Calculated properties

We ran DFT-PBEsol on Cr at the Nb position (Cr_{Nb}) (site 3 of 3) in Nb5 Ta7 (Cmmm) (1 in 10) and found that its DOS within ~0.4 eV of E_F is 1.320 states/eV per atom.

We ran Hartree-Fock on Al8 Cu7 Ir1 O16 (C2/m) (close pair) (remark: doubtful: the cells may be in different spin or electronic states, so their differences needn't come from the stated change) and found that its maximum atom-resolved spin moment is 0.930 Bohr magnetons.